DFT results

Formula; Space group; Theory; Remark; Result
LiPbP; P42/mmc; r²SCAN; -; DOS near EF (about ±0.2 eV) 0.164 states/eV per atom
HfSnSi2O8; Immm; SevenNet-0 (machine-learned potential); without LO-TO splitting; highest phonon wavenumber at q = 0 (without LO–TO splitting) 871 1/cm